{"formula": "BaS₃Si", "sg": "C2/m", "xc": "PBEsol+D3(BJ)", "mean electron mass [electron masses]": 0.72}